DFT results

Calculations on La$_{2}$AuAl$_{7}$ (P-4m2, tetragonal) (lattice fixed to that of Sr$_{2}$AuAl$_{7}$) with r2SCAN yield an average distance from each atom to its closest neighbor of 2.785 angstrom and a La-site bond length averaged over the 16 nearest neighbours of 3.472 angstrom.